DFT results

Crystal, Symmetry, System, Functional, Remark, Result, measured
Sn3SSe3Te2, No. 156, keeping the Zr3SSe3Te2 lattice, rev-vdW-DF2, -, average DOS within approximately ±0.2 eV of the Fermi level 0.415 states/eV per atom, -
10H-ZnS, No. 186, -0.8% (0001) biaxial strain, AM05, -, computed lowest direct bandgap 2.167 eV, "unstrained ZnS (zincblende, F-43m): band gap 3.54 eV (300 K, direct)"
ScInAl2N4, P-4m2, -, PET-OMat-S (machine-learned potential), -, B0 156 GPa, -
ScInAlN3, P3m1, -2.25% uniaxial strain along [1-100], TPSS, -, computed band gap 1.65 eV, -
Sn3CdSe4, No. 123, -, DFT-LDA, -, average DOS within approximately ±0.2 eV of the Fermi level 0.119 states/eV per atom, -
RhMg2, No. 140, -, N12-SX, -, computed band gap 0.00 eV, -
ordered Ba0.75Ca0.25O, No. 65, -, r2SCAN+D3(BJ), -, computed lowest direct bandgap 2.151 eV, -
Pd2Ta3, No. 139, -, hybrid DFT (HSE06), -, mean atomic volume 16.7 A^3/atom, -
RhFe2V, No. 139, -, DFT (PBEsol), doubtful, "speed of sound (longitudinal, polycrystalline) 6.045 km s⁻¹; transverse wave speed cT in a polycrystalline solid 3.465 km s⁻¹; θD from elastic constants 504.5 K", -
LuScTe2BrCl, Pmm2, -3% biaxial strain in the (001) plane, HSE06+D3, -, lattice parameter a 3.889 Å; b-axis lattice constant 5.727 Å; c lattice constant 8.212 Å; volumetric mass density 5.360 g/cm³; mean distance to the closest neighbouring atom 2.708 Å; shortest Lu–neighbor distance in the first coordination shell 2.736 Å, -
MgCd2Zn2S5, Imm2, -0.5% biaxial strain in the (001) plane, HSEsol, -, mean atomic volume 21.8 A^3/atom, -
Gd2AsN, No. 123, -, WC, -, computed band gap 0.00 eV, -